DFT results

compound & space group & system & expt. & functional & magnetic moment [Bohr magnetons per atom] \\
\hline
MnBr3 & R-3 & spins alternating (0001) planes & - & vdW-DF-cx & 0.0 \\
rhombohedral SnMnTlKI$_6$ & R3, #146 & fixed TlAgMnSnI$_6$ cell & - & r²SCAN & 0.5 \\
CsCl-type CoSi & Pm$\bar{3}$m, #221 & spins antiparallel between neighbouring (111) planes & - & rVV10 & 0.0 \\
tetragonal Ni$_2$Co$_3$ & P4/mmm, #123 & (110) plane strained biaxially by +0.75% & unstrained Co0.6Ni0.4 (alloy, Fm-3m): saturation moment per atom 1.33 μB & HSE03 & 1.4 \\
tetragonal Fe$_3$MnTe$_4$ & P$\bar{4}$2m, #111 & - & - & rev-vdW-DF2+SOC & 0.0 \\
MnIr2Ga4 & R-3m & - & - & r²SCAN & 0.5 \\
Ba2CuOsO6 & I4/m & - & - & OFR2 & 0.2 \\
β-O & R-3m & at 0.5 GPa & - & TASK & 1.0 \\